Within scalar-relativistic r²SCAN, a neutral H atom interacting with a neutral Ni atom in vacuum (unrestricted formalism, lowest electronic state obtained) is found to have a 2M_S at R = 0.05 Å of 1, a 2M_S at R = 0.07 Å of 1, a 2M_S at R = 0.1 Å of 1, a 2M_S at R = 0.125 Å of 1, a 2M_S at R = 0.15 Å of 1 and a 2M_S at R = 0.2 Å of 1.
a neutral Mn atom interacting with a neutral Rh atom in vacuum (unrestricted formalism, lowest electronic state obtained) was studied in scalar-relativistic Hartree-Fock (remark: unlike r2SCAN's), where its 2M_S at R = 0.6 Å equals 4, its 2M_S at R = 1 Å equals 4, its 2M_S at R = 1.4 Å equals 4 and its 2M_S at R = 2 Å equals 6.
an isolated pair of neutral B and Ga atoms (lowest electronic state found, spin-unrestricted) was studied in scalar-relativistic r²SCAN (remark: spin-contaminated, so the true ground state's may differ), where its 2M_S at R = 1.4 Å equals 2, its 2M_S at R = 1.5 Å equals 2, its 2M_S at R = 1.6 Å equals 2 and its 2M_S at R = 1.8 Å equals 2.
an isolated pair of neutral Se and Cs atoms (lowest electronic state found, spin-unrestricted) was studied in scalar-relativistic r²SCAN, where its 2M_S at R = 2.2 Å equals 1, its 2M_S at R = 2.4 Å equals 1 and its 2M_S at R = 2.6 Å equals 1.